DFT results

Crystal	Case	Method	Remark	Energy relative to AbBcA BaCcB stacking [meV per unit cell]	Interlayer spacing between the facing atomic planes [Å]	Electrostatic potential step (vacuum above minus below) [mV]
bilayer of α-In2Se3-type In2S3 (fourfold side up) on α-In2Se3-type In2S3 (fourfold side down) with its upper layer shifted 5/12 of the cell's long diagonal from AbBcA AcBbA stacking	at -2% biaxial strain, sites lettered from the bottom, anions in capitals, AbBcA BaCcB is at 1/3	r2SCAN+rVV10	not checked against measurements; a layer's own planes slip at some shifts, so it may keep its form only by symmetry	8.99	3.081	4.7